Simulation summary

According to LDA, zirconium disulphide (P63mc) (lattice fixed to that of SnS2) has a calculated minimum direct band gap of 1.367 eV.

According to PBEsol, tetragonal PbTiO3 (P4mm) (-2.4% uniaxial strain along [100]) has a calculated minimum direct band gap of 2.738 eV.

According to DD-r2SCANH, half-Heusler TiIrAs (under 4 GPa pressure) has a calculated minimum direct band gap of 1.708 eV.

According to WC, In3GaP3As (Pm) has a calculated minimum direct band gap of 0.292 eV.

At the MS-B86bl level, Pb3MgSe2Te2 (R3m) shows a calculated minimum direct band gap of 0.698 eV.

According to evGW@r2SCAN, SnGe2SiO8 (Cmmm) has a calculated minimum direct band gap of 4.939 eV.

According to r2SCAN, BaGeP2 (I-42d) has a calculated minimum direct band gap of 1.074 eV.

As measured, unstrained ZnS (sphalerite, F-43m) has a band gap of 3.6 eV (at Γ). At the ωB97X level, zinc-blende ZnS (F-43m) (biaxially strained by -0.5% in the (111) plane) shows a calculated minimum direct band gap of 8.058 eV.